DFT results

Compound  Symmetry  Theory  Atomic volume [Å3/atom]
Rb3MoO3F3  R3, rhombohedral  optB88-vdW  18.9